Computed values

crystal & space group & system & theory & remark & result \\
\hline
Ge & Fd-3m & in biaxial tension in (111), equal strains in the plane, free along its normal & DFT (r2SCAN) & - & E$_{strain}$ at 24% biaxial strain 735.1 meV atom⁻¹ \\
GaN & P63mc & ordered alloy with In on 1 of 2 Ga sites, wurtzite structure, neutral GaInN2 cell of symmetry P3m1, In fills whole (0001) planes, in shear on (10-10) along [-12-10], other stresses relaxed & DFT (r2SCAN) & - & elastic strain energy per atom at a shear strain of 1.4% 0.6 meV atom⁻¹; elastic strain energy per atom at a shear strain of 3.5% 3.8 meV atom⁻¹; elastic strain energy per atom at a shear strain of 7% 15.2 meV atom⁻¹; elastic strain energy per atom at a shear strain of 10.5% 33.6 meV atom⁻¹; elastic strain energy per atom at a shear strain of 14% 58.1 meV atom⁻¹; elastic strain energy per atom at a shear strain of 17.5% 87.9 meV atom⁻¹ \\
CoSi$_{2}$ & Fm-3m, #225 & fluorite-type structure, in shear on (001) along [100], other stresses relaxed & DFT (r2SCAN) & past the first instability in r2SCAN & elastic strain energy per atom at a shear strain of 28% 186.7 meV atom⁻¹; elastic strain energy per atom at a shear strain of 29.1% 199.7 meV atom⁻¹; elastic strain energy per atom at a shear strain of 30.3% 213.3 meV atom⁻¹; elastic strain energy per atom at a shear strain of 31.5% 226.3 meV atom⁻¹ \\
W & Im-3m, #229 & in shear on (123) along [11-1], other stresses relaxed & DFT (r2SCAN) & - & elastic strain energy per atom at a shear strain of 1.4% 1.7 meV atom⁻¹; elastic strain energy per atom at a shear strain of 3.5% 10.4 meV atom⁻¹; elastic strain energy per atom at a shear strain of 7% 40.5 meV atom⁻¹; elastic strain energy per atom at a shear strain of 10.5% 87.7 meV atom⁻¹; elastic strain energy per atom at a shear strain of 14% 147.3 meV atom⁻¹; elastic strain energy per atom at a shear strain of 17.5% 214.4 meV atom⁻¹ \\
LiNbO$_{3}$ & R3c, #161 & LiNbO3-type structure, in tension along [0001], other stresses relaxed & DFT (r2SCAN) & past the first instability in r2SCAN & strain energy at 12.5% tensile strain 92.7 meV atom⁻¹; strain energy at 15% tensile strain 128.5 meV atom⁻¹; strain energy at 17.5% tensile strain 167.2 meV atom⁻¹; strain energy at 20% tensile strain 207.6 meV atom⁻¹; strain energy at 22.5% tensile strain 248.3 meV atom⁻¹; strain energy at 25% tensile strain 288.6 meV atom⁻¹ \\
C & Fd-3m, #227 & in tension along [111], other stresses relaxed & DFT (r2SCAN) & - & strain energy at 13.8% tensile strain 277.6 meV atom⁻¹; strain energy at 15% tensile strain 312.7 meV atom⁻¹ \\
TaN & P-6m2, #187 & WC-type structure, in hydrostatic tension & DFT (r2SCAN) & - & deformation energy at mean linear strain ε$_{m}$ = 0.8% 6.7 meV atom⁻¹; deformation energy at mean linear strain ε$_{m}$ = 2% 40.7 meV atom⁻¹; deformation energy at mean linear strain ε$_{m}$ = 4% 152.9 meV atom⁻¹; deformation energy at mean linear strain ε$_{m}$ = 6% 323.1 meV atom⁻¹; deformation energy at mean linear strain ε$_{m}$ = 8% 539.8 meV atom⁻¹; deformation energy at mean linear strain ε$_{m}$ = 10% 793.1 meV atom⁻¹ \\
Ir & Fm-3m, #225 & in compression along [110], other stresses relaxed & DFT (r2SCAN) & past the first instability in r2SCAN & strain energy at 19% compressive strain 1782.4 meV atom⁻¹; strain energy at 20% compressive strain 1985.9 meV atom⁻¹; strain energy at 22% compressive strain 2473.8 meV atom⁻¹ \\
Si & Fd-3m, #227 & in shear on (001) along [110], other stresses relaxed & DFT (r2SCAN) & - & elastic strain energy per atom at a shear strain of 1.4% 1.0 meV atom⁻¹; elastic strain energy per atom at a shear strain of 3.5% 6.3 meV atom⁻¹; elastic strain energy per atom at a shear strain of 7% 25.3 meV atom⁻¹; elastic strain energy per atom at a shear strain of 10.5% 56.6 meV atom⁻¹; elastic strain energy per atom at a shear strain of 14% 99.4 meV atom⁻¹; elastic strain energy per atom at a shear strain of 17.5% 152.6 meV atom⁻¹ \\
Nb & Im-3m, #229 & in tension along [110], other stresses relaxed & DFT (r2SCAN) & the structure may change to another form before the highest stress & strain energy at 3.1% tensile strain 1.8 meV atom⁻¹; strain energy at 3.8% tensile strain 2.4 meV atom⁻¹; strain energy at 5% tensile strain 4.7 meV atom⁻¹; strain energy at 7.5% tensile strain 15.5 meV atom⁻¹; strain energy at 10% tensile strain 33.9 meV atom⁻¹; strain energy at 12.5% tensile strain 60.8 meV atom⁻¹ \\
SiO$_{2}$ & P3$_{1}$21, #152 & α-quartz structure, in biaxial tension in (11-20), equal strains in the plane, free along its normal & DFT (r2SCAN) & past the peak, where the crystal may have given way; past the first instability in r2SCAN & E$_{strain}$ at 27% biaxial strain 972.2 meV atom⁻¹ \\
AlN & P6$_{3}$mc, #186 & ordered substitutional alloy with S occupying 1/8 of the N sites, wurtzite structure, neutral Al8N7S cell of symmetry P3m1, in tension along [0001], other stresses relaxed & DFT (r2SCAN) & run without spin, though a magnetic state lies lower at the highest stress & strain energy at 12.5% tensile strain 155.9 meV atom⁻¹; strain energy at 13.1% tensile strain 169.0 meV atom⁻¹; strain energy at 15% tensile strain 163.8 meV atom⁻¹ \\
LiTaO$_{3}$ & R3c, #161 & LiNbO3-type structure, in tension along [10-11], other stresses relaxed & DFT (r2SCAN) & - & strain energy at 12.5% tensile strain 80.6 meV atom⁻¹ \\
SiC & F-43m, #216 & in shear on (111) along [-1-12], other stresses relaxed & DFT (r2SCAN) & - & elastic strain energy per atom at a shear strain of 33.2% 679.0 meV atom⁻¹; elastic strain energy per atom at a shear strain of 35% 730.2 meV atom⁻¹ \\
Ta & Im-3m, #229 & in shear on (001) along [100], other stresses relaxed & DFT (r2SCAN) & - & elastic strain energy per atom at a shear strain of 1.4% 0.8 meV atom⁻¹; elastic strain energy per atom at a shear strain of 3.5% 5.1 meV atom⁻¹; elastic strain energy per atom at a shear strain of 7% 20.3 meV atom⁻¹; elastic strain energy per atom at a shear strain of 10.5% 42.4 meV atom⁻¹; elastic strain energy per atom at a shear strain of 14% 71.3 meV atom⁻¹; elastic strain energy per atom at a shear strain of 17.5% 111.3 meV atom⁻¹ \\
La2O3 & P-3m1 & A-type structure, in shear on (0001) along [-12-10], other stresses relaxed & DFT (r2SCAN) & the structure may change to another form before the highest stress; the indices depend on the axes' setting, which may be turned 180° about c from the usual one & elastic strain energy per atom at a shear strain of 45.5% 199.2 meV atom⁻¹; elastic strain energy per atom at a shear strain of 49% 219.3 meV atom⁻¹ \\
Mo & Im-3m, #229 & in compression along [111], other stresses relaxed & DFT (r2SCAN) & past the first instability in r2SCAN & strain energy at 24% compressive strain 1882.6 meV atom⁻¹; strain energy at 26% compressive strain 2417.1 meV atom⁻¹; strain energy at 28% compressive strain 3085.6 meV atom⁻¹; strain energy at 30% compressive strain 3929.3 meV atom⁻¹ \\
ZrN & Fm-3m & in shear on (111) along [11-2], other stresses relaxed & DFT (r2SCAN) & - & elastic strain energy per atom at a shear strain of 21% 272.2 meV atom⁻¹; elastic strain energy per atom at a shear strain of 24.5% 358.0 meV atom⁻¹ \\
GaAs & F-43m, #216 & ordered substitutional alloy with Al occupying 1/8 of the Ga sites, neutral Ga7AlAs8 cell of symmetry F-43m, in tension along [111], other stresses relaxed & DFT (r2SCAN) & - & strain energy at 15% tensile strain 173.5 meV atom⁻¹; strain energy at 17.5% tensile strain 219.0 meV atom⁻¹ \\
NiSi & Pnma, #62 & MnP-type structure, axes b < a < c, in tension along [011], other stresses relaxed & DFT (r2SCAN) & - & strain energy at 1% tensile strain 0.9 meV atom⁻¹; strain energy at 2.5% tensile strain 5.3 meV atom⁻¹; strain energy at 5% tensile strain 19.0 meV atom⁻¹; strain energy at 6.2% tensile strain 27.5 meV atom⁻¹; strain energy at 7.5% tensile strain 36.3 meV atom⁻¹ \\
CdTe & F-43m, #216 & in tension along [110], other stresses relaxed & DFT (r2SCAN) & - & strain energy at 26.2% tensile strain 172.3 meV atom⁻¹; strain energy at 27.5% tensile strain 182.3 meV atom⁻¹ \\
InP & F-43m, #216 & in biaxial tension in (100), equal strains in the plane, free along its normal & DFT (r2SCAN) & - & E$_{strain}$ at 23% biaxial strain 485.1 meV atom⁻¹; E$_{strain}$ at 24% biaxial strain 485.4 meV atom⁻¹ \\
MoSi$_{2}$ & I4/mmm, #139 & C11b structure, in compression along [001], other stresses relaxed & DFT (r2SCAN) & past the first instability in r2SCAN & strain energy at 18% compressive strain 1085.7 meV atom⁻¹; strain energy at 20% compressive strain 1400.2 meV atom⁻¹; strain energy at 22% compressive strain 1782.6 meV atom⁻¹; strain energy at 24% compressive strain 2247.7 meV atom⁻¹; strain energy at 26% compressive strain 2808.3 meV atom⁻¹; strain energy at 28% compressive strain 3480.9 meV atom⁻¹ \\
BaTiO$_{3}$ & P4mm, #99 & tetragonal perovskite structure, in tension along [110], other stresses relaxed & DFT (r2SCAN) & in r2SCAN the structure is unstable, or nearly so, even before it's strained & strain energy at 15% tensile strain 200.0 meV atom⁻¹; strain energy at 17.5% tensile strain 262.8 meV atom⁻¹; strain energy at 20% tensile strain 331.7 meV atom⁻¹; strain energy at 22.5% tensile strain 405.8 meV atom⁻¹; strain energy at 25% tensile strain 484.6 meV atom⁻¹; strain energy at 27.5% tensile strain 567.5 meV atom⁻¹ \\